{"formula": "extra Ga atom in organosilicate glass (SiCOH) with CH2 as a quarter of its bridges", "case": "+1 charge state, average over supercells", "xc": "r²SCAN", "remark": "the glass is a bond-switching model", "Bader charge of Ga at the start of migration [e]": 0.84, "net spin moment at the start of migration [Bohr magnetons]": 0, "nearest-neighbor distance of Ga in the initial state of migration [Å]": 2.27, "strain energy of the glass in the initial state of migration [eV]": 0.41}
{"formula": "rock-salt MgO supercell with 4 of its 16 Mg atoms replaced by Be", "case": "coherent (001) epilayer on VN, single SQS cell with P1 symmetry", "xc": "r2SCAN+rVV10", "remark": "not checked against measurements", "strain energy referenced to the fully relaxed, stress-free cell [meV per formula unit]": 7.0, "average in-plane stress (tensile positive) [GPa]": -4.4, "biaxial strain (positive = tensile) [%]": -1.46}
{"formula": "monoclinic (P21/c) ZrO2 with Si on 6.25% of the cation sites", "case": "clamped to the polar phase's (111) plane at -1% biaxial strain, in its own lowest orientation, one quasi-random Zr30Si2O64 cell", "xc": "r²SCAN", "remark": "not checked against measurements; the monoclinic phase is strongly distorted", "ΔE vs. polar Pca21 film [meV per formula unit]": -2.9}
{"formula": "hydrogen-terminated 4H-SiC(0001) surface with one H bonded to each topmost Si", "case": "(dimethylamino)trimethylsilane adsorbed, slab cell with a surface area of 0.98 nm²", "xc": "transition-state theory on HSE06-D3(BJ)//r2SCAN+rVV10", "remark": "not checked against measurements; on the hexagonally stacked one of this polytype's two terraces", "log10 of the rate coefficient for molecular desorption in s⁻¹ at 150 °C": 11.2, "log10 of the rate coefficient for molecular desorption in s⁻¹ at 250 °C": 12.2, "log10 of the rate coefficient for molecular desorption in s⁻¹ at 350 °C": 12.9}
{"formula": "WN", "sg": "Pm-3m", "case": "Co on the N site (Co_N)", "xc": "RPBE on r2SCAN geometries", "remark": "not checked against measurements", "solution energy of Co relative to bulk Co and N2 [eV]": 2.42}
{"formula": "surface-bound SiH2Cl2 on silicon-terminated NbSi2(10-12)", "xc": "rev-vdW-DF2", "remark": "this method missed its lab check on binding energies; some starts fell apart, so it may be short-lived", "ΔG of adsorption at 200 °C and a pressure of 10 Pa, harmonic adsorbate model [eV]": 0.30, "ΔG of adsorption at 300 °C and a pressure of 10 Pa, harmonic adsorbate model [eV]": 0.55, "ΔG of adsorption at 400 °C and a pressure of 10 Pa, harmonic adsorbate model [eV]": 0.81}
{"formula": "amorphous SiO2 surface with an OH density of 4.1 nm⁻²", "case": "reaction O-H* + MoCl5 → O-MoCl4* + HCl at a full inhibitor layer of phenylphosphonic acid (bound by PhPO3H2 + OH* → PC6H6O3* + H2O; 3.4 per nm²), less one molecule per cell,, 1.45 nm² supercell, gas pressure 10 Pa", "xc": "transition-state theory on HSE06-D3(BJ)//r2SCAN+rVV10", "remark": "not checked against measurements; from a constrained structure, not a true saddle; one patch of a glass that a learned potential made; the slab has a lower form; with estimated vibrations", "log₁₀ of the net reaction rate per surface site (s⁻¹) at 250 °C, side reactions ignored": -9.9, "log₁₀ of the net reaction rate per surface site (s⁻¹) at 400 °C, side reactions ignored": -4.9, "log₁₀ of the net reaction rate per surface site (s⁻¹) at 550 °C, side reactions ignored": -3.3}
{"formula": "rutile SnO2", "sg": "P4_2/mnm", "case": "Cu on the Sn site (Cu_Sn), most stable configuration of each charge state", "xc": "HSE06", "remark": "the spin is unsure; not checked against measurements", "V_rel (q = 0) [Å^3]": -4.0}
{"formula": "amorphous indium zinc oxide with an atomic In:Zn ratio of 1:1", "case": "H atom (neighbours Zn at 1.88 Å (which has 4 O), In at 1.90 Å (4 O), Zn at 1.93 Å (4 O); nearest O at 2.83 and 2.84 Å) at an O vacancy holding one H (charge +1; as H on metal; the missing O was bonded to 1 In and 3 Zn; nearest metals Zn at 1.9 Å, In at 1.9 Å, Zn at 2.1 Å, Zn at 2.6 Å and Zn at 3.3 Å)", "xc": "HSE06 on r2SCAN geometries", "remark": "such values missed their lab check, which had only other elements; a learned potential made the glass", "NQCC C_Q for ²H [MHz]": -0.037, "asymmetry ηQ of the quadrupole coupling tensor": 0.79}
{"formula": "(111)-oriented TiN with O on every N site of the next growth layer and H attached to one of every three such O atoms", "case": "Al atom (bonded to 2 C and Cl, and to O of the surface) of intact adsorbed AlMe2Cl, adsorbate coverage of 1.08 per nm²", "xc": "RPBE ΔSCF on r2SCAN+rVV10 geometries", "remark": "its lab check passed, but had no case like this; an idealized termination; its calibration, in a metal, may not carry over", "Al 2p3/2 binding energy (referenced to the Fermi level, calibrated to one measured line) [eV]": 73.55}
{"formula": "reaction Cu(hfac)(vtms)* → Cu(CF3C(O)CC(CF3)O)(vtms)* + H* on Al-terminated θ-CuAl2(001) precovered with 15.9 Al per nm²", "case": "1.83 nm² cell, hfac: hexafluoroacetylacetonate, vtms: vinyltrimethylsilane, SiC5H12", "xc": "r2SCAN+rVV10//rev-vdW-DF2", "remark": "the same calculation in rev-vdW-DF2 missed its lab check on clean surfaces' barriers; the surface itself rearranges; a bond is so stretched that an adsorbate may be little more than its pieces; an adsorbed state may be short-lived; it may split as it lands; the barrier may be far too high, as the path may not begin at the reactant's lowest pose", "energy barrier for the surface reaction from the adsorbed initial state [eV]": 2.73}
{"formula": "W", "sg": "Im-3m", "case": "F diffusing interstitially", "xc": "PBEsol on rescaled r2SCAN geometries", "remark": "not checked against measurements", "migration energy for three-dimensional diffusion excluding zero-point energy [eV]": 0.33, "Em for 3D diffusion (incl. r2SCAN ZPE) [eV]": 0.31}